Simulation summary

YRhZn (P-62m)
functional: r2SCAN meta-GGA
a: 7.100 Å
c-axis length: 3.865 Å
crystallographic density Dx: 7.594 g/cm3
average nearest-neighbor distance: 2.728 Å
shortest interatomic contact: 2.606 Å

PtCu2 (I41/amd)
functional: r2SCAN meta-GGA
a: 3.709 Å
c-axis length: 22.40 Å
crystallographic density Dx: 13.89 g/cm3
average nearest-neighbor distance: 2.588 Å
shortest interatomic contact: 2.581 Å

pyrochlore-type La2Zr2O7, Ti replacing Zr, site fraction 1/8
functional: r2SCAN meta-GGA
a: 10.77 Å
avg. dopant–NN distance (6 neighbors): 1.996 Å
relative change in volume per atom: -1.304 %

WGe2 (I4/mmm), Si substituting for Ge, 1 in 18
functional: r2SCAN meta-GGA
a: 3.317 Å
c-axis length: 8.162 Å
avg. dopant–NN distance (10 neighbors): 2.694 Å
relative change in volume per atom: -0.618 %